Simulation summary

crystal  space group  case  functional  remark  result  measured
Pt3Au  Pm-3m  -  LDA  -  density of states N(E) averaged over approximately EF ± 0.2 eV 1.055 states/eV per atom; mean Fermi speed 4.029 10⁵ m/s  -
Pb2ZnTe3  I4/mmm  -  TPSS  doubtful  density of states N(E) averaged over approximately EF ± 0.2 eV 0.070 states/eV per atom  -
W2MoSi6  C2/m  -0.5% biaxial strain parallel to (001)  PBEsol  doubtful: the average over energy may be far from the value at the Fermi level itself, and can even change the other way  density of states N(E) averaged over approximately EF ± 0.2 eV 0.088 states/eV per atom  -
In2CuSn  P3m1  -  PBE  -  density of states N(E) averaged over approximately EF ± 0.2 eV 0.481 states/eV per atom; mean Fermi speed 8.727 10⁵ m/s  -
CuGaSSe  P3m1  -0.5% biaxial strain in the (11-20) plane  PBE+D3  -  density of states N(E) averaged over approximately EF ± 0.2 eV 0.258 states/eV per atom; mean Fermi speed 2.404 10⁵ m/s  -
ZrNiAl  P-62m  -  PBEsol  -  density of states N(E) averaged over approximately EF ± 0.2 eV 0.534 states/eV per atom  -
delta-WN  P-6m2  -  LDA  -  density of states N(E) averaged over approximately EF ± 0.2 eV 0.483 states/eV per atom; mean Fermi speed 7.372 10⁵ m/s  -
VMoS2Se2  P3m1  -  LDA  -  density of states N(E) averaged over approximately EF ± 0.2 eV 0.413 states/eV per atom; spin polarization around the Fermi energy -24.73 %; maximum atom-resolved spin moment 0.577 μB  -
ordered Sn0.5Si0.125Ge0.375  P3m1  -1.5% biaxial strain parallel to (0001)  LAK  -  density of states N(E) averaged over approximately EF ± 0.2 eV 0.093 states/eV per atom  -
α-tin  -  pressurized to 1.5 GPa  r2SCAN+rVV10  -  density of states N(E) averaged over approximately EF ± 0.2 eV 0.021 states/eV per atom  -
Hf3VCN3  Amm2  -  LAK  -  density of states N(E) averaged over approximately EF ± 0.2 eV 0.277 states/eV per atom; spin polarization around the Fermi energy 18.36 %; maximum atom-resolved spin moment 1.915 μB  -
RbAu5  P6/mmm  with the lattice vectors of KAu5  PBE  -  density of states N(E) averaged over approximately EF ± 0.2 eV 0.218 states/eV per atom  -
ordered Sn0.25Ge0.75Te  Pm  -2% biaxial strain parallel to (001)  rev-vdW-DF2  doubtful  density of states N(E) averaged over approximately EF ± 0.2 eV 0.071 states/eV per atom  -
WAs2 (tungsten diarsenide)  I4/mmm  -  LDA  -  density of states N(E) averaged over approximately EF ± 0.2 eV 0.631 states/eV per atom; mean Fermi speed 5.365 10⁵ m/s  -
Ta2CS  R-3m  -1.2% biaxial strain parallel to (10-10)  PBE  -  density of states N(E) averaged over approximately EF ± 0.2 eV 0.322 states/eV per atom; mean Fermi speed 5.851 10⁵ m/s  -
Cd3GaN  Pm-3m  on the lattice of Zn3GaN  AM05  -  density of states N(E) averaged over approximately EF ± 0.2 eV 0.399 states/eV per atom  -
Ba2TiTaO6  P4/mmm  -1% biaxial strain in the (100) plane  PBEsol  -  density of states N(E) averaged over approximately EF ± 0.2 eV 0.221 states/eV per atom  -
TiMoSeTe3  P3m1  uniaxial strain ε = -3% along [11-20]  vdW-DF-cx  doubtful  density of states N(E) averaged over approximately EF ± 0.2 eV 0.326 states/eV per atom  -
Sn2GePb  P3m1  -  WC  -  density of states N(E) averaged over approximately EF ± 0.2 eV 0.212 states/eV per atom; mean Fermi speed 4.147 10⁵ m/s  -
InGaNAs  P3m1  -  PBE  -  density of states N(E) averaged over approximately EF ± 0.2 eV 0.114 states/eV per atom  -
CoNi3Al4  R-3m  +3% biaxial strain parallel to (0001), zero out-of-plane strain  PBE  -  density of states N(E) averaged over approximately EF ± 0.2 eV 0.531 states/eV per atom; total energy per atom referenced to zero strain 25.75 meV per atom; average in-plane normal stress (+ tensile, − compressive) 10.63 GPa  -
WZrGe2  P4/mmm  pressurized to 5 GPa  r²SCAN  -  density of states N(E) averaged over approximately EF ± 0.2 eV 0.619 states/eV per atom; mean Fermi speed 4.568 10⁵ m/s  -
ordered HfSi0.75Ge0.25  Cmmm  -  PBE  -  density of states N(E) averaged over approximately EF ± 0.2 eV 0.458 states/eV per atom  -
L21 MnCo2Ge  -  -  PBE  -  density of states N(E) averaged over approximately EF ± 0.2 eV 0.329 states/eV per atom; mean Fermi speed 5.009 10⁵ m/s; spin polarization around the Fermi energy 96.26 %; maximum atom-resolved spin moment 2.975 μB  ordered moment 3.6 μB (L21, for Mn)